Simulation summary

Formula  Space group  Theory  Volume [Å³ per atom]
V6CoIr5  C2/m  r2SCAN meta-GGA  13.5